Calculated properties

Ba2YMoO6 (No. 225), W at the Mo position, sublattice concentration 1/4
functional: vdW-DF2
density of states within about 0.4 eV of the Fermi level: 0.388 states/eV per atom

hcp Al, substitutional Li, sublattice concentration 1/36
functional: PBEsol
remark: doubtful
density of states within about 0.4 eV of the Fermi level: 0.381 states/eV per atom

MoSi2-type Au2Al (No. 139), Hg at the Al position, sublattice concentration 1/9
functional: PBEsol
density of states within about 0.4 eV of the Fermi level: 0.250 states/eV per atom

FePt2Ni8 (C2/m)
functional: HSE06
density of states within about 0.4 eV of the Fermi level: 0.363 states/eV per atom
spin polarisation near the Fermi level: -38.85 %
largest spin moment on one atom: 3.483 μB

Ca2PdZn7 (C222), Y substituting for Ca, 1 in 6
functional: HSE06
remark: doubtful
density of states within about 0.4 eV of the Fermi level: 0.350 states/eV per atom

CaYRhPd (No. 216), Li at the Pd position, sublattice concentration 1/8
functional: HSE06
density of states within about 0.4 eV of the Fermi level: 0.362 states/eV per atom

Ni3AgCoCuSn2 (No. 6)
functional: HSE06
density of states within about 0.4 eV of the Fermi level: 0.346 states/eV per atom
spin polarisation near the Fermi level: -9.06 %
largest spin moment on one atom: 1.937 μB

Ba2Au3Cu (No. 69), neutral Au-site vacancy (site 1 of 2), 36-site supercell
functional: r2SCAN
density of states within about 0.4 eV of the Fermi level: 0.398 states/eV per atom

Na2NbF6 (No. 136)
functional: HSE06
density of states within about 0.4 eV of the Fermi level: 0.315 states/eV per atom

Co2Pt2Ni3 (No. 166)
functional: r2SCAN
density of states within about 0.4 eV of the Fermi level: 1.035 states/eV per atom
spin polarisation near the Fermi level: -71.04 %
largest spin moment on one atom: 2.067 μB

ZrTi5C6 (No. 164), vanadium at the Ti position (site 1 of 3), 5% V-doped
functional: r2SCAN+SOC
density of states within about 0.4 eV of the Fermi level: 0.162 states/eV per atom

Sc2Pt9Zn (P4/mmm), neutral Pt vacancy (site 4 of 4), 24-atom cell
functional: v2-sregTM
density of states within about 0.4 eV of the Fermi level: 0.658 states/eV per atom

Ca2Ni4ZnP3 (No. 115)
functional: LDA
density of states within about 0.4 eV of the Fermi level: 0.535 states/eV per atom

LaY2In6 (No. 191), neutral Y on the In site, 27-site supercell
functional: r2SCAN+SOC
density of states within about 0.4 eV of the Fermi level: 0.428 states/eV per atom

HfMn8Al3 (P3m1), Zn substituting for Al (next to 3 Al, 1 Hf and 12 Mn), 1 in 9
functional: r2SCAN
remark: doubtful: the cells may be in different spin or electronic states, so their differences needn't come from the stated change
density of states within about 0.4 eV of the Fermi level: 0.775 states/eV per atom
spin polarisation near the Fermi level: -14.72 %
net spin moment of the cell: 21.1 μB
largest spin moment on one atom: 3.345 μB

ordered Ta0.5Nb0.5As0.125P0.875 (No. 8)
functional: HSE06
density of states within about 0.4 eV of the Fermi level: 0.130 states/eV per atom

Lu2SeS (P4/mmm)
functional: SOGGA
density of states within about 0.4 eV of the Fermi level: 0.397 states/eV per atom
energy of mixing from LuS and LuSe in the Fm-3m structure: 29.50 meV/atom

IrNi6Cu3Ag2 (No. 71)
functional: r2SCAN
density of states within about 0.4 eV of the Fermi level: 0.941 states/eV per atom
spin polarisation near the Fermi level: -51.46 %
largest spin moment on one atom: 0.757 μB

CsNaSb (No. 139), Si at the Sb position, sublattice concentration 1/10
functional: PBEsol
density of states within about 0.4 eV of the Fermi level: 0.304 states/eV per atom

Zr2TiMo3N6 (P312), S substituting for N, 1 in 18
functional: LDA
remark: doubtful: the cells may differ in a second way, such as a distortion that only some of them made, so their differences needn't come from the stated change
density of states within about 0.4 eV of the Fermi level: 0.352 states/eV per atom

LaPt4CuGa2 (No. 166), Zn at the Ga position, 25% Zn-doped
functional: r2SCAN+D3(BJ)
density of states within about 0.4 eV of the Fermi level: 0.399 states/eV per atom

NbVAl2 (P4/mmm)
functional: PBEsol
density of states within about 0.4 eV of the Fermi level: 0.670 states/eV per atom

YIrZn (No. 63)
functional: HSE12s
density of states within about 0.4 eV of the Fermi level: 0.395 states/eV per atom

VIn31 (No. 139)
functional: PBEsol
density of states within about 0.4 eV of the Fermi level: 0.483 states/eV per atom
spin polarisation near the Fermi level: 7.53 %
largest spin moment on one atom: 2.793 μB

Cu3Au-type PtNi3, Mo at the Pt position, sublattice concentration 1/8
functional: r2SCAN
density of states within about 0.4 eV of the Fermi level: 1.162 states/eV per atom
spin polarisation near the Fermi level: -56.00 %
net spin moment of the cell: 18.9 μB
largest spin moment on one atom: 0.837 μB

Ca2Zn3Ga4Al (No. 115)
functional: PBEsol
remark: doubtful
density of states within about 0.4 eV of the Fermi level: 0.286 states/eV per atom

1T-NbS2, Br at the S position, sublattice concentration 1/18
functional: r2SCAN+rVV10
density of states within about 0.4 eV of the Fermi level: 0.408 states/eV per atom

TiCo2Al2 (No. 139), Nb at the Ti position, sublattice concentration 1/5
functional: HSE06
remark: doubtful: it relaxed to a cell whose proportions differ from the given one's by over 8%
density of states within about 0.4 eV of the Fermi level: 0.394 states/eV per atom
spin polarisation near the Fermi level: -13.77 %
net spin moment of the cell: 16.62 μB
largest spin moment on one atom: 1.842 μB

Hf2Zr4AgAu (No. 123)
functional: LDA
density of states within about 0.4 eV of the Fermi level: 0.869 states/eV per atom

ZrTi3NbN5 (No. 160), neutral Ti-site vacancy (site 3 of 3), 40-site supercell
functional: HSE06
remark: doubtful: the cells may differ in a second way, such as a distortion that only some of them made, so their differences needn't come from the stated change
density of states within about 0.4 eV of the Fermi level: 0.293 states/eV per atom

Zr2PdZn2 (No. 127), neutral H in an interstitial position, 30-site supercell
functional: r2SCAN+SOC
density of states within about 0.4 eV of the Fermi level: 0.670 states/eV per atom

Au4In3Sb (No. 139), neutral Au-site vacancy (next to 5 In and 1 Sb), 32-site supercell
functional: PBEsol
remark: doubtful
density of states within about 0.4 eV of the Fermi level: 0.353 states/eV per atom